DFT results

Si in Fd-3m, ordered alloy with C on 1 of 8 Si sites, neutral Si7C cell of symmetry P-43m, in tension along [111], other stresses relaxed by r2SCAN => strain energy (at 1% tensile strain) 1.2 meV/atom, strain energy (at 2.5% tensile strain) 7.6 meV/atom, strain energy (at 5% tensile strain) 29.3 meV/atom, strain energy (at 7.5% tensile strain) 63.1 meV/atom, strain energy (at 10% tensile strain) 106.6 meV/atom, strain energy (at 11.8% tensile strain) 142.0 meV/atom